Calculated properties

Calculations on W4S5Se3 [Pm] (-0.5% biaxial strain in the (001) plane) with GFN1-xTB (tight binding) yield an average volume per atom of 17.5 Å³/atom.
Calculations on europium monotelluride [Fm-3m] with r2SCAN+rVV10 yield a net magnetization of 3.50 μB per atom.
Calculations on Al3As2Sb [P3m1] with PBEsol yield a bulk modulus of 64 GPa.
Calculations on Li2SrGeS4 [I-42m] (+0.8% biaxial strain in the (001) plane) with GLLB-SC yield an electron band mass of 0.48 m₀.
Calculations on Y3Sc2InN6 [Cm] (-0.75% biaxial strain in the (010) plane) with PBEsol yield a hole effective mass m_h* harmonically averaged over directions of 0.543 m₀, an energy difference ΔE with respect to the unstrained lattice of 1.876 meV atom⁻¹ and a direction-averaged in-plane stress σ_ip (positive for tension) of -2.962 GPa.
Calculations on LaInTe3 [P3m1] with MACE-MPA-0+D3(BJ) (machine-learned potential) yield a C44 of 11.88 GPa and a ν_H of 0.394.
Calculations on SnSiGe2 [I-42d] (+1.5% biaxial strain in the (001) plane) with PET-OMAD-S (machine-learned potential) yield an average volume per atom of 24.9 Å³/atom.
Calculations on Ti3CN2 [P-3m1] (+0.5% biaxial strain in the (11-20) plane) with PBE yield an energy difference ΔE with respect to the unstrained lattice of 0.858 meV atom⁻¹ and a direction-averaged in-plane stress σ_ip (positive for tension) of 2.800 GPa.